Simulation summary

Calculations on a sheet of WSSe (two layers, turned 180°, S over W) with PBE+D3(BJ) yield a lattice constant a of 3.216 Å, a mean distance to the nearest neighbour of 2.454 Å, a height between the outermost atoms of 9.510 Å and a spacing of the two layers' centres of 6.247 Å.